Simulation summary

[r2SCAN+rVV10] CaSn2O3 (Pnma): lattice vibrational free energy at 50 K = 51 meV/atom, lattice vibrational free energy at 100 K = 48 meV/atom, lattice vibrational free energy at 200 K = 34 meV/atom, lattice vibrational free energy at 298 K = 12 meV/atom, lattice vibrational free energy at 600 K = -96 meV/atom, lattice vibrational free energy at 1000 K = -297 meV/atom
[DFT-r2SCAN] CuMn2GeS4 (I-42m): lattice vibrational free energy at 50 K = 34 meV/atom, lattice vibrational free energy at 100 K = 30 meV/atom, lattice vibrational free energy at 200 K = 11 meV/atom, lattice vibrational free energy at 298 K = -18 meV/atom, lattice vibrational free energy at 600 K = -150 meV/atom, lattice vibrational free energy at 1000 K = -383 meV/atom